First-principles data

Task: estimate the r²SCAN result for Au4LaZn9 [I4/mcm, no. 140].
Answer: L* value 84, redness (a*) 1, yellowness (b*) 7 and chroma (C*ab) 7

Q: What does r²SCAN give for B4MgNi4 [P42/n, no. 86]?
A: The L* value is 78, the redness (a*) is -2, the yellowness (b*) is 4 and the chroma (C*ab) is 5.

Q: What does r²SCAN give for MoMnRuAl [F-43m]?
A: The L* value is 79, the redness (a*) is 4, the yellowness (b*) is -1 and the chroma (C*ab) is 4.

Q: What does r²SCAN give for Sc2HfGa9 [P4/mmm]?
A: The L* value is 84, the redness (a*) is -1, the yellowness (b*) is -2 and the chroma (C*ab) is 2.

Q: What does r²SCAN give for CuP2Sm [I4/mmm, no. 139]?
A: The L* value is 72, the redness (a*) is 4, the yellowness (b*) is 4 and the chroma (C*ab) is 6.

Task: estimate the r²SCAN result for CuLa3Ru2 [P4/mmm, no. 123].
Answer: L* value 80, redness (a*) -1, yellowness (b*) 1 and chroma (C*ab) 2

Task: estimate the r²SCAN result for B2MgRh5Sc2 [P4/mbm, no. 127].
Answer: L* value 77, redness (a*) -1, yellowness (b*) 6 and chroma (C*ab) 6

Q: What does r²SCAN give for AlCu2La [P63/mmc, no. 194]?
A: The L* value is 81, the redness (a*) is -1, the yellowness (b*) is 9 and the chroma (C*ab) is 10.

Q: What does r²SCAN give for Cu5Zn2Ge [I4/mmm]?
A: The L* value is 87, the redness (a*) is -2, the yellowness (b*) is 14 and the chroma (C*ab) is 14.

Task: estimate the r²SCAN result for Cu3Pd4Pt [Immm, no. 71].
Answer: L* value 85, redness (a*) 0.00, yellowness (b*) 6 and chroma (C*ab) 6

Q: What does r²SCAN give for Ba2Pd4GaSn [P-3m1]?
A: The L* value is 73, the redness (a*) is -1, the yellowness (b*) is 2 and the chroma (C*ab) is 2.

Task: estimate the r²SCAN result for CuP2U [I4/mmm, no. 139].
Answer: L* value 76, redness (a*) 0.00, yellowness (b*) 2 and chroma (C*ab) 2

Task: estimate the r²SCAN result for Ge4Rh6Sr [P-6m2, no. 187].
Answer: L* value 78, redness (a*) 2, yellowness (b*) 4 and chroma (C*ab) 4

Q: What does r²SCAN give for Nb6PdRu [Pm-3, no. 200]?
A: The L* value is 86, the redness (a*) is -1, the yellowness (b*) is 3 and the chroma (C*ab) is 3.

Task: estimate the r²SCAN result for PdAu5Ga4 [C2/m].
Answer: L* value 84, redness (a*) 3, yellowness (b*) 3 and chroma (C*ab) 4

Q: What does r²SCAN give for As2BiPd [C2/m, no. 12]?
A: The L* value is 80, the redness (a*) is 0.00, the yellowness (b*) is -1 and the chroma (C*ab) is 1.

Q: What does r²SCAN give for Ba3In8Zn3 [Immm, no. 71]?
A: The L* value is 84, the redness (a*) is 1, the yellowness (b*) is 1 and the chroma (C*ab) is 1.

Task: estimate the r²SCAN result for B6Ir11Zn6 [Pmmm, no. 47].
Answer: L* value 75, redness (a*) 0.00, yellowness (b*) 6 and chroma (C*ab) 6

Task: estimate the r²SCAN result for AgBa2Zn [Amm2, no. 38].
Answer: L* value 80, redness (a*) 1, yellowness (b*) 15 and chroma (C*ab) 15

Task: estimate the r²SCAN result for Ge2Mg8Rh [C2/m, no. 12].
Answer: L* value 81, redness (a*) 1, yellowness (b*) -4 and chroma (C*ab) 4

Task: estimate the r²SCAN result for Pt3RhTa [C2/c, no. 15].
Answer: L* value 79, redness (a*) 1, yellowness (b*) -2 and chroma (C*ab) 2

Q: What does r²SCAN give for Ca2In6Pt [P-3m1, no. 164]?
A: The L* value is 83, the redness (a*) is 5, the yellowness (b*) is 5 and the chroma (C*ab) is 7.

Task: estimate the r²SCAN result for CoRuSiV [F-43m, no. 216].
Answer: L* value 79, redness (a*) -2, yellowness (b*) -7 and chroma (C*ab) 7

Task: estimate the r²SCAN result for Rh4Zn2GaSi [P4/mmm].
Answer: L* value 76, redness (a*) 0.00, yellowness (b*) 0.00 and chroma (C*ab) 0.00

Task: estimate the r²SCAN result for La2Ni3Zn2 [C2/m, no. 12].
Answer: L* value 78, redness (a*) 0.00, yellowness (b*) 1 and chroma (C*ab) 1

Task: estimate the r²SCAN result for As2CuTm [P4/nmm, no. 129].
Answer: L* value 73, redness (a*) 3, yellowness (b*) 8 and chroma (C*ab) 9

Task: estimate the r²SCAN result for AlNTiY2 [P4/mmm, no. 123].
Answer: L* value 75, redness (a*) 1, yellowness (b*) 1 and chroma (C*ab) 1

Task: estimate the r²SCAN result for TlCu6O8Br [Fm-3m].
Answer: L* value 62, redness (a*) -2, yellowness (b*) 1 and chroma (C*ab) 2

Task: estimate the r²SCAN result for ThRh2Ge2 [I4/mmm].
Answer: L* value 74, redness (a*) 6, yellowness (b*) 1 and chroma (C*ab) 6

Task: estimate the r²SCAN result for TaNi15Ge4 [P4/mmm].
Answer: L* value 83, redness (a*) 1, yellowness (b*) 7 and chroma (C*ab) 7

Q: What does r²SCAN give for La2O2Sc4Sn3 [I4/mmm, no. 139]?
A: The L* value is 70, the redness (a*) is 0.00, the yellowness (b*) is 4 and the chroma (C*ab) is 4.

Q: What does r²SCAN give for AlPdTb [P-62m, no. 189]?
A: The L* value is 75, the redness (a*) is 3, the yellowness (b*) is 1 and the chroma (C*ab) is 3.